Within r²SCAN, the V6IrGa(211) surface [#200] is found to have a work function φ of 4.26 eV.
Within r²SCAN, the LaNi2Al3(11-21) surface [#191] (spin-paired calculation) is found to have a work function φ of 3.69 eV.
Within r2SCAN+rVV10, the (312) surface of CuAsTe [Pnma] is found to have a work function φ of 5.14 eV.
Within r2SCAN+rVV10, the (101) surface of AgRhTe4 [P2/m] is found to have a work function φ of 5.02 eV.
the Tb2MgGe2(310) surface [#127] was studied in r²SCAN, where its work function φ equals 3.62 eV.
the LaPt3As(201) surface [#129] was studied in r2SCAN+rVV10, where its work function φ equals 4.23 eV.
Within r²SCAN, the L10 PtCd(110) surface is found to have a work function φ of 4.42 eV.
Within r²SCAN, the Sc4Ni3Ru(110) surface [#123] (spin-paired calculation) is found to have a work function φ of 3.79 eV.
Within r²SCAN, the Ir3Si4(201) surface [#62] is found to have a work function φ of 4.56 eV.
the SrNi2Si2N(112) surface [#139] (spin-paired calculation) was studied in r²SCAN, where its work function φ equals 3.54 eV.
the HfRhGa(101) surface [#62] was studied in r²SCAN, where its work function φ equals 4.48 eV.
Within r²SCAN, the W3Al(221) surface [#223] is found to have a work function φ of 4.28 eV.
Within r2SCAN+rVV10, the (10-11) surface of CsK3 [P63/mmc] is found to have a work function φ of 2.27 eV.
the YZrRu2(110) surface [#123] was studied in r2SCAN+rVV10, where its work function φ equals 3.89 eV.
The (221) surface of Zr2N [P42/mnm] was studied in GGA-PBEsol, where its work function φ equals 3.22 eV.
Within r²SCAN, the Pd4Cu5Si(-121) surface [#2] is found to have a work function φ of 4.73 eV.
the Mn2Pd5Au5(10-1) surface [#12] was studied in r2SCAN+rVV10, where its work function φ equals 4.73 eV.
Within r²SCAN, the Hf4ZrC4(22-1) surface [#2] is found to have a work function φ of 3.42 eV.
Within r²SCAN, the Zr5Sn3S(10-10) surface [#193] is found to have a work function φ of 4.37 eV.
The (102) surface of Tc3FeAl4 [Pmma] was studied in r²SCAN, where its work function φ equals 4.50 eV.
the Hf5Sn2(0001) surface [#164] was studied in r²SCAN, where its work function φ equals 3.46 eV.
the ZrGe2(021) surface [#63] was studied in GGA-PBEsol, where its work function φ equals 4.61 eV.
the Zr5Au3(001) surface [#123] was studied in r²SCAN, where its work function φ equals 4.51 eV.
Within r²SCAN, the Zr4CoCu(111) surface [#97] is found to have a work function φ of 3.76 eV.
the Ca3Ni4Ge4(101) surface [#71] (spin-paired calculation) was studied in r²SCAN, where its work function φ equals 2.77 eV.
Within r²SCAN, the (101) surface of TaFeAs [Pnma] is found to have a work function φ of 4.12 eV.
the K4Au7Ge2(01-12) surface [#166] was studied in r²SCAN, where its work function φ equals 2.72 eV.
The (111) surface of Ni3B [Pnma] (no spin) was studied in GGA-PBEsol, where its work function φ equals 4.84 eV.
Within r2SCAN+rVV10, the Sr3CuGe2(201) surface [#62] is found to have a work function φ of 3.03 eV.
the LaNi2Si(150) surface [#63] (spin-paired calculation) was studied in r²SCAN, where its work function φ equals 3.45 eV.
Within r²SCAN, the Fe5Al6(123) surface [#71] is found to have a work function φ of 4.60 eV.
The (110) surface of RhZn [Pm-3m] was studied in r²SCAN, where its work function φ equals 4.84 eV.